Computed values

When boron interstitial migration in RuO2 (ruthenium oxide) [P4_2/mnm] (in the (001) plane, where transport is slowest) is calculated with RPBE + harmonic transition-state theory on rescaled r2SCAN geometries and vibrations (remark: not checked against measurements; run without spin, though r2SCAN would give the crystal moments), the log₁₀ D (D in m²/s) at 100 °C is -37.5, the log₁₀ D (D in m²/s) at 400 °C is -23.5, the log₁₀ D (D in m²/s) at 800 °C is -16.9, the activation energy for diffusion from the Arrhenius slope at 400 °C is 2.34 eV and the common logarithm of the diffusion frequency factor D₀ in m²/s at 400 °C is -6.0.
When boron interstitial migration in VC (vanadium carbide) [Fm-3m] is calculated with r2SCAN+rVV10 + harmonic transition-state theory on rescaled r2SCAN geometries and vibrations (remark: not checked against measurements; run without spin, though r2SCAN would give the crystal moments; most of the impurity would be trapped at vacancies, so a measured diffusivity would be lower), the log₁₀ D (D in m²/s) at 100 °C is -37.4, the log₁₀ D (D in m²/s) at 400 °C is -23.6, the log₁₀ D (D in m²/s) at 800 °C is -17.2, the activation energy for diffusion from the Arrhenius slope at 400 °C is 2.30 eV and the common logarithm of the diffusion frequency factor D₀ in m²/s at 400 °C is -6.4.
We ran PBEsol + harmonic transition-state theory on rescaled r2SCAN geometries and vibrations on an additional Ar atom in a-Ta2N (averaged over cells, tunneling neglected) (remark: not checked against measurements; the glass itself settled at a site, which makes this unsure; the chain of hops may not join up in DFT; mostly host atoms move at a saddle, so the prefactor is poor; a most stable site has a host atom moved to another place, and a lower one may have been missed; leaves out a cell with no converged saddle; for H in metallic glasses such barriers are mostly above the measured ones; a learned potential made the glass; may be off by several orders of magnitude) and found that its log10 diffusivity (m²/s, 25 °C) is -92.0, its log10 diffusivity (m²/s, 100 °C) is -74.9 and its log10 diffusivity (m²/s, 400 °C) is -44.6.
When helium interstitial migration in Ti5Si3 (titanium silicide) [P6_3/mcm] (fastest direction: [001]) is calculated with RPBE + harmonic transition-state theory on rescaled r2SCAN geometries and vibrations (remark: not checked against measurements), the log₁₀ D (D in m²/s) at 100 °C is -8.9, the log₁₀ D (D in m²/s) at 400 °C is -7.0, the log₁₀ D (D in m²/s) at 800 °C is -6.1, the activation energy for diffusion from the Arrhenius slope at 400 °C is 0.32 eV and the common logarithm of the diffusion frequency factor D₀ in m²/s at 400 °C is -4.6.
When carbon interstitial migration in NbSi2 (niobium silicide) [P6_222] (direction of minimum diffusion coefficient: [001]) is calculated with PBEsol + harmonic transition-state theory on rescaled r2SCAN geometries and vibrations (remark: not checked against measurements), the log₁₀ D (D in m²/s) at 100 °C is -21.8, the log₁₀ D (D in m²/s) at 400 °C is -15.0, the log₁₀ D (D in m²/s) at 800 °C is -11.7, the activation energy for diffusion from the Arrhenius slope at 400 °C is 1.15 eV and the common logarithm of the diffusion frequency factor D₀ in m²/s at 400 °C is -6.4.
When phosphorus interstitial migration in TiAlN2 (titanium aluminum nitride) [I4_1/amd] (P replacing N at rest, the N atom expelled, D along [001] (slowest direction)) is calculated with RPBE + harmonic transition-state theory on rescaled r2SCAN geometries and vibrations (remark: not checked against measurements; the small cell strains the interstitial, raising its energy; the small cell strains the saddle, raising its energy; one saddle of the network is mostly a move of host atoms, with an assumed prefactor; most of the impurity would be trapped at vacancies, so a measured diffusivity would be lower), the log₁₀ D (D in m²/s) at 100 °C is -34.8, the log₁₀ D (D in m²/s) at 400 °C is -22.2, the log₁₀ D (D in m²/s) at 800 °C is -16.5, the activation energy for diffusion from the Arrhenius slope at 400 °C is 2.07 eV and the common logarithm of the diffusion frequency factor D₀ in m²/s at 400 °C is -6.7.
When sulfur interstitial migration in TaN (tantalum nitride) [P-6m2] (kick-out configuration with S in place of N at the energy minimum, transport in the fastest direction, lying within the (001) plane) is calculated with PBEsol + harmonic transition-state theory on rescaled r2SCAN geometries and vibrations (remark: not checked against measurements; the small cell strains the interstitial, raising its energy; the small cell strains the saddle, raising its energy; a lower path may have been missed; most of the impurity would be trapped at vacancies, so a measured diffusivity would be lower), the log₁₀ D (D in m²/s) at 100 °C is -66.8, the log₁₀ D (D in m²/s) at 400 °C is -40.1, the log₁₀ D (D in m²/s) at 800 °C is -27.7, the activation energy for diffusion from the Arrhenius slope at 400 °C is 4.44 eV and the common logarithm of the diffusion frequency factor D₀ in m²/s at 400 °C is -6.9.
When F migration by the interstitial mechanism in Nb4N3 [I4/mmm] (at rest F takes a site of N and pushes that atom out, in the slowest direction, nearly isotropic) is calculated with RPBE + harmonic transition-state theory on rescaled r2SCAN geometries and vibrations (remark: not checked against measurements; the lowest interstitial has a host atom off its site, which may take a high barrier to reach; most of the impurity would be trapped at vacancies, so a measured diffusivity would be lower), the log₁₀ D (D in m²/s) at 100 °C is -46.8, the log₁₀ D (D in m²/s) at 400 °C is -29.0, the log₁₀ D (D in m²/s) at 800 °C is -20.6, the activation energy for diffusion from the Arrhenius slope at 400 °C is 2.98 eV and the common logarithm of the diffusion frequency factor D₀ in m²/s at 400 °C is -6.6.